When an O atom (bonded to 4 In; 3.72 Å from the defect) at interstitial H (charge +1; as a hydroxyl; nearest metals Zn at 2.4 Å, Zn at 2.5 Å, Ga at 2.6 Å, In at 2.8 Å and Zn at 2.8 Å) in InGaZnO4 quenched into the amorphous state at 270 K ps⁻¹ is calculated with DFT-r2SCAN (remark: not checked against measurements; a learned potential made the glass; includes a lasting rearrangement of the glass; without the cell's charged background, about 0.2 eV higher per unit of positive charge; with the core hole its sign may differ), the O 1s binding energy shift in the initial-state approximation, relative to the O mean in the pristine film is 0.20 eV and the initial-state contribution to the O 1s binding energy shift, referenced to the same atom with no defect present is 0.06 eV.